DFT results

Ag3Zn3Al2 in C2/m | DFT-r2SCAN | elastic constant (C11): 159 GPa | elastic constant (C12): 99.0 GPa | elastic constant (C13): 44.1 GPa | elastic constant (C22): 127 GPa | elastic constant (C23): 79.4 GPa | elastic constant (C33): 138 GPa
Ag8In4Ga in Pmm2 | DFT-r2SCAN | absorption of a small sphere in water (400 to 700 nm): 13 μm²/μm³ | absorption of a small sphere in water (700 to 1350 nm): 1.7 μm²/μm³
CeGdCl3 in C2/m | r2SCAN+U | field gradient Vzz (Gd): -3.75 ×10²¹ V/m² | field gradient's asymmetry (Gd): 0.30 | quadrupole coupling size (Gd): 115 MHz | highest NQR line (Gd): 58.5 MHz
Sr2P in Cmce | r2SCAN+rVV10 (remark: elastically unstable) | elastic constant (C11): 48.6 GPa | elastic constant (C12): 14.4 GPa | elastic constant (C13): 6.1 GPa | elastic constant (C22): 47.0 GPa | elastic constant (C23): 3.1 GPa | elastic constant (C33): 27.1 GPa
Cr2Sc5C7 in Cmmm | DFT-r2SCAN | volume: 12 Å³ per atom
HoDyNa2Te4 in P2/m | DFT-HSE06 (remark: 4f levels left out) | calculated least direct gap: 1.78 eV | calculated band gap with spin-orbit coupling: 1.47 eV | calculated least direct gap with spin-orbit coupling: 1.47 eV
Pt2NiSc in P4/mmm | DFT-r2SCAN | volume: 15 Å³ per atom
IrMnYSi2 in I-4m2 | DFT-r2SCAN | plasma frequency: 2.44 eV | rms Fermi velocity: 3.45 ×10⁵ m/s | resistivity times mean free path: 30.9 ×10⁻¹⁶ Ω m² | lowest plasma frequency: 2.40 eV | highest plasma frequency: 2.47 eV | resistivity times mean free path along best axis: 29.9 ×10⁻¹⁶ Ω m²